DFT results

We ran hybrid DFT (HSE06) on the H-decorated V_O near the interface between the (001) face of monoclinic HfO2 and amorphous SiO2 (within monoclinic HfO2, 5.9 Å away from interface no. 1) (remark: one site in one model; not checked against measurements) and found that its binding energy (positive if bound) relative to interstitial H 4.7 Å into the monoclinic HfO2 (Fermi level at mid-gap of monoclinic HfO2) is 0.97 eV.
When the reaction Ti(CH3)Cl3* → Ti(CH2)Cl3* + H* on Al-terminated γ-TiAl(110) precovered with 8.8 Cl per nm² (1.37 nm² cell) is calculated with harmonic transition-state theory on rev-vdW-DF2 (remark: this method missed its lab check on clean surfaces' barriers; the surface itself rearranges; the layer rearranges into a lower form than its reference; an adsorbed state may be short-lived; the layer has a lower arrangement that the search missed; counts from the reactant's rearranged layer; the search may have missed a lower arrangement of the layer; may include a further rebuilding of the surface; the layer is metastable; may be too fast, as any rise to the separated fragments isn't counted), the decadic logarithm of the forward rate coefficient in s⁻¹ at 200 °C is -0.2, the decadic logarithm of the forward rate coefficient in s⁻¹ at 300 °C is 1.9 and the decadic logarithm of the forward rate coefficient in s⁻¹ at 400 °C is 3.4.
We ran LAK on C_O in a-Al2O3 between ruthenium electrodes with (0001) surfaces (in a-Al2O3, 8.7 Å from the outermost atomic plane of the electrode at interface 1, coordinated by 3 Al, 10.5×10¹³ cm⁻²) (remark: one site in one model; the defect moves or rebonds away from this site; includes another atom's leaving its site) and found that its charge state of the defect when the electrode sets the Fermi level is 0.00 e, its electrons donated by the defect to the electrode (Bader) is 0.06 and its Bader charge of the C atom is -1.82 e.
When a Si atom (bonded to 3 Si at 2.35 to 2.42 Å; 2.1 Å from the defect's centre; 2.0 Å into the Si from the interface) at a Si vacancy (charge -2; 3.4 Å into the Si from the interface) in a stack of Si0.5Ge0.5 biaxially strained to match the underlying Si(001) substrate is calculated with PBEsol ΔSCF on HSE06 geometries (remark: atoms' shifts narrowly missed their lab check; one small model of the interface; the frozen core made Si's shifts 12% too large in test molecules; includes this model's interface dipole), the Si 2p CLS vs. the mean BE in the defect-free Si0.5Ge0.5 interior is -0.78 eV, the silicon 2p chemical shift excluding final-state screening, referred to the average photoemission line inside the Si0.5Ge0.5 without the defect is -0.66 eV and the Si 2p final-state shift vs. the average peak position in the interior of the pristine Si0.5Ge0.5 is -0.12 eV.
When Au on Ga's site in CuAu-ordered GaAlAs2 (P-4m2) (an ordered alloy) is calculated with DD-RSH-CAM, the full width at half maximum of the emission band at 300 K for hole capture at charge -2 is 0.20 eV.
When RuAl (CsCl prototype), Σ3 (111)[1-10] symmetric tilt grain boundary, Ta on Al site (lowest-energy site, one solute atom per 0.62 nm²) is calculated with DFT (r2SCAN), the closest Ta-Ru separation at the solute atom is 2.56 Å, the closest Ta-Al separation at the solute atom is 3.02 Å, the Bader charge of the tantalum solute is 1.37 e, the Hirshfeld magnetic moment of the Ta solute is 0.00 μB and the Voronoi volume of the Ta solute is 14.9 Å³.
When P substituting for N complexed with Be in an interstitial position (P_{N}–Be_{i}) in wurtzite GaN (No. 186) (charge +1, spin 1/2, about Cs symmetry, nucleus: Ga with 3 N at 1.92 Å and 1 P at 2.24 Å, 4.3 Å from the atom with the most spin) is calculated with hybrid DFT (HSE06) (remark: this charge is never the stable one; the isotropic part lacks core polarization), the gallium-69 hyperfine parameter along the principal axis of weakest coupling is 169 MHz, the intermediate-magnitude principal value of the ⁶⁹Ga hyperfine tensor is 169 MHz and the ⁶⁹Ga A-tensor eigenvalue of largest magnitude is 193 MHz.
We ran ωB97X-D3(BJ) on the activated complex through which HfF4 and BCl3 exchange ligands in the gas phase to form HfClF3 and BCl2F (singlet PES, step 2/2) and found that its imaginary frequency magnitude is 54 cm^-1 and its total Hirshfeld charge of the reactant 1 fragment is 0.06 e.
When the reaction Cu* + Cl* + CH3CN(g) → Cu vacancy + CuCl(CH3CN)(g) at a top Cu atom (originally bonded to 3 Cl) on (110) CuCl surface (surface area of 1.60 nm² per cell) is calculated with r²SCAN+rVV10 (remark: not checked against measurements; the whole slab distorted, so it may not be the real surface), the overall reaction energy per atom removed is 0.87 eV.
When a freestanding (001)-oriented ZrO2 thin film 6 cation layers thick, cut from the ferroelectric orthorhombic Pca2_1 phase (polarization along the c axis, 1×2 cell, 2 added OH⁻ ions on the positive face and 2 added H⁺ ions on the negative face, 1 Ta_Zr with 1 N_O in the 53 Å² cell, dopants in the outer cation layer of the negative polar surface) is calculated with LDA on r²SCAN+rVV10 geometries (remark: not checked against measurements), the solution energy, taking up monoclinic TaON and giving off monoclinic ZrO2 is -0.356 eV per Ta.
We ran r²SCAN+rVV10 on a freestanding (111)-oriented HfO2 thin film 10 cation layers thick, cut from the ferroelectric orthorhombic Pca2_1 phase (polar c axis, F⁻ adsorption on the positive face and F-for-O substitution on the negative face, 1 of each per 45 Å² surface cell) (remark: not checked against measurements; the k-mesh can miss a band edge) and found that its electron affinity E_vac − EC (bulk EC, surface with positive bound polarization charge) is 3.13 eV and its bulk-based EA of the negatively polarized surface is 2.14 eV.
When lead-doped In2O3 (Ia-3) with [Pb_In] = 1.9×10²¹ cm⁻³ (6.25% of that sublattice) (dopants: neutral and periodic, site neighbors: 6 O, lattice: undoped r2SCAN, site symmetry: 2, SOC: off) is calculated with TASK on r²SCAN geometries (remark: not checked against measurements; another form is close in energy, and other methods may prefer it; its carriers are neither clearly free nor bound; the conduction band edge is ill-defined), the change in energy on doping of the lowest component of the split majority-spin conduction band edge is -0.864 eV, the lowest majority-spin CBM sublevel spectral weight is 67 %, the shift ΔE of the second-lowest CBM-derived majority-spin level upon doping is 1.130 eV and the SW of the second-lowest conduction-band-edge sublevel, majority spin is 32 %.
When Pt(CH3)2(CO)* → Pt(CH3)2* + CO* on Pt(111) is calculated with rev-vdW-DF2 (remark: this method missed its lab check), the reaction barrier measured from the adsorbed reactant is 0.25 eV.
We ran DFT (r2SCAN) on tetragonal TiO2 (No. 141) (anatase, (010)[100] shear, remaining stresses relaxed to zero) (remark: past the first instability in r2SCAN) and found that its shortest Ti–O bond length at peak stress among bonds present in the unstrained crystal is 1.85 Å and its d_max(Ti–O) at peak stress over pairs that are neighbors at zero strain is 2.14 Å.
When interstitial N in monoclinic ZrO2 (P21/c) (net spin 1 μB at charge 0 and 0 μB at charge -1, in a metastable form at charge 0) is calculated with DD-r²SCAN (remark: one charge is never the lowest (negative U)), the mass-weighted atomic displacement between the relaxed 0 and -1 charge states is 3.12 amu^½ Å and the maximum displacement of any atom between the q = 0 and q = -1 geometries is 0.34 Å.
We ran RPBE//r²SCAN+rVV10 on the etch step (*GeH)(*Si)2SiH + H2O2(g) → (*Si)2SiH(OH) + *GeH(OH) (H2O2 breaking the Si-Ge dimer bond) on (2×1)-reconstructed Si0.5Ge0.5(100) surface with each dimer atom terminated by one hydrogen atom (central Si, starting bonds to H/Si/Si/Ge = 1.49/2.35/2.36/2.46 Å, dissociation of the 2.46 Å bond, 1.22 nm² per cell) (remark: not checked against measurements; one random arrangement of the alloy) and found that its pre-reaction adsorption energy (negative = favorable) is 0.10 eV and its reaction energy ΔEr (product relative to isolated reactants) is -3.83 eV.